Calculated properties

BeZnSe2 [#26]
functional: evGW0@r2SCAN
theoretical widest band gap in the vicinity of the Fermi level: 3.860 eV
theoretical electronic gap between occupied and empty levels: 3.860 eV

AuGa [#194], (11-20) surface plane, 9.6 Å slab
functional: DFT (PBEsol)
work function Φ: 4.49 eV

InGa2As3 [#5], (100) surface plane, 6.1 Å slab
functional: HSE06 hybrid DFT
avg. NN distance rNN: 2.480 Å
height difference between the highest and lowest nuclei in the film: 4.498 Å
minimum nearest-neighbour distance: 2.423 Å

W3Ti5Si8 [#25], neutral titanium vacancy (site 3 of 3), relative to the pure elements, supercell of 32 atoms
functional: r2SCAN+D3(BJ)
formation energy: 2.85 eV

CaCuF5 [#15], oxygen replacing fluorine (site 1 of 3), 10% O doping
functional: SOGGA11
remark: not the ground state; doubtful: the moment doesn't fit the electron count, so bands are partly filled on this k-mesh
theoretical widest band gap in the vicinity of the Fermi level: 6.108 eV
theoretical electronic gap between occupied and empty levels: 0.000 eV

Li8N2Te [I41md], Se substituting for N, 1 in 8
functional: optB88-vdW
remark: doubtful: it includes the strain energy of another functional's geometry
energy of substitution: 0.21 eV

LaRhNiSnAs [#129]
functional: r2SCAN+rVV10
mean atomic volume: 19.1 Å³ per atom

BaPtZnIn [#160], (11-20) surface plane, 6.7 Å slab
functional: r2SCAN meta-GGA
near-Fermi-level density of states (DOS, window half-width ≈ 0.2 eV): 0.421 states/eV per atom